Computed values

PBEsol ΔSCF on r2SCAN+rVV10 geometries run on F-terminated α-cristobalite SiO₂(101) (4.9 F/nm²) (remark: its lab check passed, but had no case like this) finished: bulk-like Si 2p3/2 binding energy at about 4 Å depth (vacuum-level reference, calibrated using one measured line) = 109.51 eV, bulk-like O 1s binding energy at about 4 Å depth (vacuum-level reference, calibrated using one measured line) = 538.93 eV
HSE06 ΔSCF on r2SCAN+rVV10 geometries run on Si(100)-(2×1) with every dimer capped by one OH and one H, the OH groups aligned on one side of the row, surface Si atom (bonded to O and Si, and to F and Cl of the adsorbate; 0.6 Å above the adsorbate-free surface's top heavy atom) beside reacted ClF3 (split into Cl (on Si) and 3 × F (on Si)), coverage 0.85 × 10¹⁴ cm⁻² (remark: other products may be lower) finished: Si 2p3/2 core-electron binding energy (CEBE) from the adsorbate-free substrate's vacuum level on a scale anchored to one measured line = 106.92 eV, Si 2p3/2 relative binding energy (substrate line set to zero) = 3.23 eV